* hexagonal Fe₂P: BEEF-vdW formation enthalpy -0.40 eV atom⁻¹ [experimental value: formation enthalpy -161 kJ/mol (298 K)]
* rock-salt HfN (#225): LAK formation enthalpy -1.72 eV atom⁻¹ [experimental value: formation enthalpy -88.24 kcal/mol (cubic)]